Simulation summary

AlRh4La2Ge3 (P-4m2); vdW-DF3-opt1; density of states N(E) averaged over approximately E_F ± 0.4 eV: 0.652 states/eV per atom
Ba4GeBr4 (C2/m), (010) surface, 9.5 Å film; r²SCAN; electron affinity: 1.69 eV
Zn3PtY3Si2 (P-62m); PET-OMAD-S (machine-learned potential); bulk modulus B: 94 GPa
Ag3Cu (P63/mmc); SevenNet-0 (machine-learned potential); mixing energy relative to Ag and Cu in the P63/mmc structure: 74.47 meV per atom
Nb2Ta3TiC3 (P3m1), neutral vacancy on the carbon sublattice (VC) (site 3 of 3), 36-atom supercell; r²SCAN; density of states N(E) averaged over approximately E_F ± 0.4 eV: 0.469 states/eV per atom
CsCl-type iron monoaluminide, aluminum-site platinum (PtAl), sublattice concentration 1/16; TM; density of states N(E) averaged over approximately E_F ± 0.4 eV: 1.109 states/eV per atom; spin polarization near E_F: -49.96 %; maximum site-projected spin moment: 0.954 Bohr magnetons
(11-20)-oriented WNb2ZrN4 surface (P3m1), film thickness 7.4 Å; r²SCAN; γ_surf: 2.29 J/m²
GaZnBa (P63/mmc), barium-site cesium (CsBa), sublattice concentration 1/8; GGA-PBEsol; density of states N(E) averaged over approximately E_F ± 0.4 eV: 0.839 states/eV per atom
(010)-oriented Zn3MgSeTe3 surface (Cm), film thickness 4.3 Å; HISS; computed lowest direct band-gap energy E_dir: 3.893 eV
Al3Pd (Pnma); GGA-PBEsol; density of states N(E) averaged over approximately E_F ± 0.4 eV: 0.260 states/eV per atom
Pt2CoRh (R-3m); GGA-PBEsol; magnetic moment per atom: 0.55 Bohr magnetons per atom
(10-10)-oriented Ni3Ti3Ge2Si surface (P-62m), film thickness 21.3 Å; GGA-PBEsol; γ_surf: 2.50 J/m²
GeSi5 (Cc), neutral vacancy on the silicon sublattice (VSi) (site 1 of 5), 72-atom supercell; HSE (remark: doubtful: a hybrid seldom loses a moment, so this one has probably kept a false state from its start); total spin magnetic moment of the cell: 0.000 Bohr magnetons; maximum site-projected spin moment: 0.224 Bohr magnetons
Cu2BaSb2Se6 (P-1), selenium-site bromine (BrSe) (next to 1 Cu and 2 Sb), sublattice concentration 1/18; r²SCAN; lattice constant a: 6.082 Å; lattice parameter b: 7.575 Å; c-axis length: 8.809 Å; average distance from the dopant site to its 3 nearest neighbors: 2.885 Å; volume change per atom: -1.013 %
Co2Rh3La2B4 (Fmmm), neutral rhodium on the lanthanum site (RhLa), 33-atom supercell; GGA-PBEsol; density of states N(E) averaged over approximately E_F ± 0.4 eV: 0.358 states/eV per atom
RhRu2Ta (P4/mmm), neutral ruthenium on the rhodium site (RuRh), 32-atom supercell; r²SCAN; average outward relaxation of the first-neighbor shell around the defect: -0.002 Å; largest displacement magnitude among host-lattice atoms: 0.006 Å
NiZnMg2O4 (Pm); HISS; computed energy band gap: 3.35 eV
CrNi5C2N2 (Cm); SevenNet-0 (machine-learned potential) (remark: doubtful: it relaxed to a cell whose proportions differ from the given one's by over 8%); G_Hill: 26.95 GPa; E_Hill: 76.68 GPa; frequency of the highest optical mode at Γ in the computed cell: 682.2 cm-1; mixing energy relative to Cr3CN and Ni3CN in the Cmcm structure: -139.5 meV per atom; isotropic Poisson ratio (VRH): 0.423; longitudinal acoustic velocity (polycrystalline average): 5.356 km s⁻¹
SrBi2O4 (C2/m), As substituting for O (site 3 of 4), 1 in 16; GGA-PBEsol (remark: doubtful: it includes the strain energy of another functional's geometry); energy of substitution: 4.49 eV
(110)-oriented Hf4CN3 surface (P4/mmm), film thickness 9.1 Å; HSE12s; computed energy band gap: 0.00 eV
Al3Ni2Pt (P4/mmm), aluminum-site gallium (GaAl) (14-fold site), sublattice concentration 1/12; OFR2; density of states N(E) averaged over approximately E_F ± 0.4 eV: 0.407 states/eV per atom
Zn2Rh4HfMg (P4/mmm), neutral vacancy on the hafnium sublattice (VHf), relative to the pure elements, supercell of 32 atoms; r²SCAN (remark: doubtful: it includes the strain energy of another functional's geometry); E_form: 5.18 eV
(110)-oriented Rh2WMg surface (P4/mmm), film thickness 4.0 Å; HISS (remark: doubtful: it includes the strain energy of another functional's geometry); γ_surf: 2.40 J/m²
SnNiPdZr (F-43m), zirconium-site niobium (NbZr), sublattice concentration 1/8; PET-MAD-S 1.6 (machine-learned potential); energy of substitution: 1.46 eV
BaLaAgS3 (P21/m), (010) surface, 8.5 Å film; HSE; computed lowest direct band-gap energy E_dir: 2.880 eV
SnPtS3Se (Cm), neutral Sn-on-Pt antisite, 36-atom cell, from the pure elements; vdW-DF-cx (remark: doubtful: it includes the strain energy of another functional's geometry); E_form: -0.22 eV
CaGe2O5 (P-1), calcium-site niobium (NbCa), 16.7% Nb substitution; r²SCAN (remark: doubtful: the moment doesn't fit the electron count, so bands are partly filled on this k-mesh); total spin magnetic moment of the cell: 2.134 Bohr magnetons; maximum site-projected spin moment: 1.171 Bohr magnetons
(11-20)-oriented Al5As2Sb3 surface (R3m), film thickness 4.2 Å; SOGGA (remark: doubtful: it includes the strain energy of another functional's geometry); γ_surf: 0.56 J/m²
(10-10)-oriented HfMnSb2 surface (P-3m1), film thickness 6.9 Å; HSE12; computed energy band gap: 0.00 eV
Cu2Zr2GeSiAs2 (P-4m2), neutral vacancy on the zirconium sublattice (VZr), relative to the pure elements, supercell of 32 atoms; r²SCAN; E_form: 4.28 eV
InBi3Te6 (Cm), bismuth-site antimony (SbBi) (site 3 of 3), sublattice concentration 1/9; HSE06+D3(BJ); computed largest spacing between adjacent energy levels near the Fermi level: 0.458 eV; computed energy gap between occupied and unoccupied states: 0.458 eV
Al10Mn3 (P63/mmc), aluminum-site nickel (NiAl) (12-fold site), sublattice concentration 1/20; r²SCAN; density of states N(E) averaged over approximately E_F ± 0.4 eV: 0.448 states/eV per atom; spin polarization near E_F: -26.55 %; total spin magnetic moment of the cell: 14.02 Bohr magnetons; maximum site-projected spin moment: 2.604 Bohr magnetons